DFT results

DFT (r2SCAN) run on silicon carbide in P6₃mc, No. 186, 4H polytype, uniaxial strain perpendicular to (0001), fixed lateral lattice parameters finished: longitudinal elastic constant CL in the small-strain limit = 578 GPa
DFT (r2SCAN) run on Cu in Fm-3m, in uniaxial strain normal to (111), lateral lattice held finished: longitudinal elastic constant CL in the small-strain limit = 285 GPa